Crystal  Symmetry  Method  Result
CaMoP2O8  C2/m, No. 12  r2SCAN+U  Mo 4d PDOS per atom integrated over occupied states 3.7; DOS-weighted average of E − E_VBM over occupied Mo 4d states -3.88 eV; P 3p PDOS per atom integrated over occupied states 1.0; DOS-weighted average of E − E_VBM over occupied P 3p states -6.06 eV; O 2p PDOS per atom integrated over occupied states 5.0; DOS-weighted average of E − E_VBM over occupied O 2p states -3.90 eV
TaNb6Ge  R-3m  DFT-r2SCAN  unscreened Drude plasma energy 3.97 eV; smallest principal value of unscreened ħω_p 3.84 eV; first (lowest) plasmon energy 20.81 eV; plasmonic figure of merit −ε′/ε″ at 633 nm 0.36; solar absorptance of an opaque sample 35 %; VLT (10 nm film) 22 %